{"compound": "Ti₂Te", "space_group": "I4/mmm, tetragonal", "system": "(110) face, d_slab = 12.3 Å", "method": "r²SCAN+SOC", "density of states within about 0.2 eV of the Fermi level [states/eV per atom]": 1.108}